Computed values

With r²SCAN+D3(BJ), we obtain for Zr<sub>3</sub>S<sub>2</sub>Te<sub>3</sub>Se [P1] an enthalpy of mixing ΔH<sub>mix</sub> from the R3 end members Zr<sub>3</sub>S<sub>2</sub>Se<sub>4</sub> and Zr<sub>3</sub>S<sub>2</sub>Te<sub>4</sub> of 4.349 meV/atom.
Calculations on Sn on the Si site (SnSi) (site 2 of 2) in MgBeSi<sub>2</sub>P<sub>4</sub> [I-4] (1/10 substitution) with r2SCAN yield a unit-cell parameter a of 5.395 Å, a unit cell dimension c of 10.46 Å, a mean dopant-site bond length (CN = 4) of 2.505 Å and a volumetric strain based on volume per atom of 1.674 %.
Calculations on the HfZr<sub>2</sub>Rh<sub>3</sub>(0 0 1) surface [Immm] (thickness t = 14.9 Å) with r2SCAN yield a mean NN distance of 2.711 Å, a z<sub>max</sub> − z<sub>min</sub> of the slab's atomic positions of 12.54 Å and a shortest interatomic distance of 2.680 Å.
Calculations on a free-standing 2D crystal of TeAsCl [P6<sub>3</sub>mc] (1 ML) with mBEEF (remark: doubtful) yield an EA of 5.55 eV.
Calculations on the Zr<sub>5</sub>Mo(1 1 0) surface [P4/mmm] (thickness t = 9.3 Å) with r²SCAN+SOC yield a density of states N(E) averaged over approximately E<sub>F</sub> ± 0.2 eV of 1.158 states/eV per atom.
With SevenNet-0 (machine-learned potential), we obtain for a neutral O vacancy defect (VO) (2-fold site) in RbIO<sub>2</sub>F<sub>2</sub> [Pca2<sub>1</sub>] (24-atom supercell, referenced to the pure elements) an E<sub>f</sub> of 1.42 eV.
Calculations on Pd2Ag7 [P-31m] with LDA (remark: doubtful: it includes the strain energy of another functional's geometry) yield a formation energy per atom of 0.00 eV atom⁻¹.
Calculations on a neutral Mn vacancy in TaMn2Ga [Fm-3m] (32-atom cell, from the pure elements) with r2SCAN (remark: doubtful) yield an E<sub>f</sub> of 1.21 eV.
With PBEsol, we obtain for a neutral Se vacancy defect (VSe) (next to 1 Cu and 3 In) in CuBiIn<sub>4</sub>Se<sub>8</sub> [R3m] (28-atom supercell, referenced to the pure elements) an E<sub>f</sub> of 1.72 eV.
Calculations on a neutral As-on-Ga antisite (AsGa) (site 2 of 5) in InGa<sub>5</sub>As<sub>4</sub>Sb<sub>2</sub> [P3m1] (36-atom supercell, referenced to the pure elements) with r2SCAN (remark: doubtful) yield an E<sub>f</sub> of 1.86 eV.
Calculations on a free-standing 2D crystal of HfSeTe [P2<sub>1</sub>/m] (1 ML) with HSEsol (remark: doubtful: this k-mesh is coarse for a metal) yield an EA of 4.81 eV.
Calculations on a neutral Pt vacancy defect (VPt) (11-fold site) in Pt<sub>4</sub>Sn [C2/c] (30-atom supercell, Pt-rich conditions) with r2SCAN yield an E<sub>f</sub> of 0.89 eV.
With HSE06, we obtain for ZrPd<sub>6</sub>Sb [P4/mmm] an atomic volume of 16.0 Å³/atom.
With PBEsol, we obtain for a (100) thin film of Ta<sub>4</sub>W (t<sub>film</sub> ≈ 7 Å, surface ∥ parent {210}_cubic, outermost Ta → V) a mean NN distance of 2.638 Å, a height difference Δz between the highest and lowest atoms of 5.803 Å and a substituent–host nearest-neighbor distance in the film of 2.539 Å.
Calculations on a neutral Hf vacancy defect (VHf) in cubic Laves phase HfCr<sub>2</sub> (24-atom supercell) with HSE06 yield a density of states N(E) averaged over approximately E<sub>F</sub> ± 0.4 eV of 0.788 states/eV per atom.
With r2SCAN, we obtain for a (0001) thin film of V (approximately 11 Å thick, with Ti on the outermost V sites) a calculated electronic band gap of 0.00 eV.